Calculated properties

| Compound | Symmetry | System | Theory | Remark | Result |
|---|---|---|---|---|---|
| monoclinic As2S2Se | P21/c, monoclinic | freestanding sheet, 1-layer slab | GLLB-SC | - | conduction-band effective mass 0.69 m0 |
| tetragonal BaMnP | P4/nmm, tetragonal | (100) surface, thickness t = 3.8 Å | PBEsol+SOC | - | net spin moment 0.80 μ_B/atom |
| NiAs-type IrSb | - | (11-20) surface, thickness t = 10.0 Å | HSE06 hybrid DFT | - | DOS near EF (about ±0.2 eV) 0.318 states/eV per atom |
| tetragonal PuPt2Si2 | P4/nmm, tetragonal | - | DFT-LDA | not the ground state | net spin moment 1.06 μ_B/atom |